First-principles data

When YScAlN3 (space group Imm2, orthorhombic) is calculated with r2SCAN (remark: doubtful), the mean electron mass is 0.32 electron masses. When ordered In0.25Al0.75P (space group P3m1, trigonal) (+3% biaxial (11-20) strain at constant perpendicular cell length) is calculated with PBE (remark: doubtful), the mean electron mass is 0.40 electron masses. When In5AlP6 (space group Cm) (+1.5% uniaxial strain along [001]) is calculated with r2SCAN, the mean electron mass is 0.10 electron masses. We ran PBE on ordered Mo0.5W0.5O3 (space group P4mm, tetragonal) (-3.6% [110] uniaxial strain, lateral dimensions fixed) (remark: doubtful: the cells may differ in a second way, such as a distortion that only some of them made, so their differences needn't come from the stated change) and found that its mean electron mass is 0.35 electron masses. When wurtzite MgO (space group P63mc, hexagonal) is calculated with PBEsol, the mean electron mass is 0.34 electron masses. When ordered In0.5Al0.5N (space group R3m, rhombohedral) is calculated with rev-vdW-DF2, the mean electron mass is 0.11 electron masses. When ordered SrHf0.5Ti0.5O3 (space group Pmm2, orthorhombic) is calculated with r2SCAN, the mean electron mass is 1.60 electron masses. We ran r2SCAN on SnZnO2 (space group P4mm) and found that its mean electron mass is 0.50 electron masses. We ran PBE on ordered PbHf0.5Ti0.5O3 (space group P4mm, tetragonal) (remark: doubtful) and found that its mean electron mass is 0.51 electron masses. When ordered Ge0.75Si0.25O2 (space group C2/m, monoclinic) is calculated with PBE, the mean electron mass is 0.27 electron masses. We ran PBEsol on a 2D sheet of SnSe (in-plane strain: -1%, biaxial) and found that its mean electron mass is 0.11 electron masses. We ran r2SCAN on elpasolite Rb2KScF6 and found that its mean electron mass is 0.53 electron masses. We ran PBEsol on Sc2Ge2Se5 (space group P-3m1, trigonal) and found that its mean electron mass is 0.23 electron masses. When BeCd4Zn3Te8 (space group Pm, monoclinic) is calculated with PBE+D3(BJ), the mean electron mass is 0.11 electron masses. When GaBN2 (space group P-6m2) is calculated with rev-vdW-DF2, the mean electron mass is 0.77 electron masses. When NaCl-type CsI (-1.5% biaxial strain parallel to (001)) is calculated with PBE, the mean electron mass is 0.34 electron masses. Experiment gives unstrained CsI (CsCl type, Pm-3m) an electron mass of 0.42 m_e (band mass, not polaron mass). We ran vdW-DF2 on ordered Sr0.5Ca0.5TiO3 (space group I-42m, tetragonal) (+1.5% shear deformation between [100] and [001]) and found that its mean electron mass is 0.81 electron masses. We ran PBE+U on ordered PbHf0.5Ti0.5S3 (space group Pmm2, orthorhombic) (remark: doubtful) and found that its mean electron mass is 0.56 electron masses. When Cs2BiSbO4 (space group C2, monoclinic) (C2 atomic arrangement with 33% mixed pairs) is calculated with PBE+D3, the mean electron mass is 0.92 electron masses. When SiGeP2O (space group P21, monoclinic) is calculated with r2SCAN, the mean electron mass is 0.43 electron masses. When ordered SrHf0.5Zr0.5O3 (space group Fm-3m, cubic) is calculated with r2SCAN, the mean electron mass is 0.51 electron masses. When Ta2Nb4S15 (space group Cm, monoclinic) is calculated with r2SCAN, the mean electron mass is 0.64 electron masses. We ran r2SCAN on YGa2N3 (space group Cmcm) and found that its mean electron mass is 0.41 electron masses. When LaBiAl2O6 (space group P42/mcm, tetragonal) is calculated with PBEsol, the mean electron mass is 0.45 electron masses. We ran WC on KYSn2O6 (space group P4/mmm, tetragonal) and found that its mean electron mass is 0.21 electron masses. When AuBr (space group P42/ncm, tetragonal) (-2.25% [100] uniaxial strain) is calculated with revPBE+D3(BJ), the mean electron mass is 0.60 electron masses. We ran PBE on BiF3 (space group Pm-3m, cubic) and found that its mean electron mass is 0.45 electron masses. We ran PBE on half-Heusler TaFeSb (space group F-43m) and found that its mean electron mass is 0.35 electron masses. When ordered HfGe0.5Si0.5O4 (space group I-4m2, tetragonal) is calculated with PBE, the mean electron mass is 0.56 electron masses. When GeSi2O6 (space group C2, monoclinic) (+1.6% biaxial (100) strain at constant perpendicular cell length) is calculated with PBEsol, the mean electron mass is 0.53 electron masses. We ran PW91 on α-WO3 (space group P4/nmm, tetragonal) (remark: doubtful) and found that its mean electron mass is 0.25 electron masses. Measurements on WO3 (P21/c) find an electron mass of 0.9 m_e (298 K, approximate value). When CsPbIClBr (space group Pmmm, orthorhombic) (+3% shear deformation between [010] and [100]) is calculated with PBEsol, the mean electron mass is 0.16 electron masses.